First-principles data

r2SCAN+DMFT at 600 K with a fixed double counting run on MnTeS [P3m1] finished: magnetic ions' share of the states at the poorer edge of the gap by DMFT, taken as 0 if there is no gap or a wide band sets it = 0.00 %
DFT-r2SCAN run on UCuP2 [I4/mmm] finished: volume = 17.0 Å³/atom
r2SCAN+rVV10 run on CaLa2GeO6 [R-3] finished: shear modulus = 57 GPa, Young's modulus = 151 GPa
DFT-HSE06 run on YHfF7 [P2_1] finished: calculated band gap = 9.18 eV
DFT-r2SCAN run on Ca6Mg7H26 [C2/m] finished: net moment = 0.00 μB/atom
DFT-r2SCAN run on CoTi4S8 [C2/m] finished: volume = 17.7 Å³/atom
DFT-r2SCAN run on Mn2Pd3CuIn2 [R3m] finished: density = 9.42 g/cm³, energy above competing phases = 33 meV/atom, cohesive energy = 3.86 eV/atom, states at Fermi level = 0.33 per eV per atom
DFT-r2SCAN run on YMoN3 [C2/c] finished: energy of formation = -1.12 eV/atom
DFT-r2SCAN run on ThOs2Ge2 [I4/mmm] finished: density = 13.68 g/cm³, energy above competing phases = 11 meV/atom, cohesive energy = 6.48 eV/atom, states at Fermi level = 0.50 per eV per atom
DD-RSH-CAM run on Ca4MgO5 [C2/m] finished: calculated excess of the least direct gap over the band gap by DD-RSH-CAM = 0.09 eV
r2SCAN+rVV10 run on BiInO2 [R-3m], (01-15) surface finished: work function = 3.86 eV
DFT-r2SCAN run on Cu2B2SeS3(11-1) [C2] finished: surface energy = 0.32 J/m2
DFT-r2SCAN run on KCuHfS3(010) [Cmcm] finished: surface energy = 0.33 J/m2
DFT-r2SCAN run on MnZnSb(001) [P2_1/m] finished: work function = 4.26 eV
DFT-r2SCAN run on ScNiSi3 [Cmmm] finished: volume = 15.1 Å³/atom
DFT-r2SCAN run on MnTi3Se6(0001) [R-3] finished: work function = 4.01 eV
G₀W₀@HSE06 with spin-orbit coupling run on Sb4Te3 [R-3m], start: HSE06 finished: inversion energy by G0W0 (negative if inverted) = -0.99 eV
DFT-r2SCAN run on Pd2Sn3 [P6_3/mmc] finished: density = 8.79 g/cm³, energy above competing phases = 3 meV/atom, cohesive energy = 4.00 eV/atom, states at Fermi level = 0.30 per eV per atom
DFT-r2SCAN run on RuSn [P2_13] finished: shear modulus = 81.6 GPa, Young's modulus = 211 GPa
DFT-r2SCAN run on Zr4FeRh [I422] finished: bulk modulus = 121 GPa
DFT-r2SCAN run on Sr2IrN2 [I4/mmm] finished: shear modulus = 43 GPa, Young's modulus = 109 GPa
DFT-r2SCAN run on strontium orthogermanate (Sr2GeO4) [P-3m1] finished: net moment = 0.00 μB/atom
AFQMC on cohesion (with the RPA's size correction) run on β-tellurium(VI) oxide finished: cohesive energy by AFQMC = 3.56 eV per atom, share of the cohesive energy that comes from correlation = 70 %
DFT-r2SCAN run on Hf3TaGa2 [Fmm2] finished: bulk modulus = 144 GPa